Calculated properties

Formula & Space group & System & Method & Compression modulus [GPa] & measured \\
\hline
Ag2ZnPbS4 & I-42m & - & SevenNet-0 (machine-learned potential) & 57 & - \\
CdBi₂ & P6/mmm & lattice fixed to that of TlBi₂ & DFT-PBE & 32 & - \\
MgCdW2O8 & P2 & - & PET-OMat-S (machine-learned potential) & 124 & - \\
ordered Sc₀.₅Ga₀.₅N & P3m1 & lattice fixed to that of ScAlN₂ & PET-MAD-S 1.6 (machine-learned potential) & 183 & - \\
zincblende GaAs & - & - & PBE+D4 & 70 & bulk modulus 75.5 GPa \\
B2 MgAg & - & - & DFT (LDA) & 82 & bulk modulus 66.2 GPa (beta', single crystal, 250 K, from single-crystal elastic constants) \\
In₄GaAlP₆ & P3m1 & - & DFT-PBEsol & 72 & - \\
MgGaAlSe₄ & I4̄ & - & SevenNet-0 (machine-learned potential) & 34 & - \\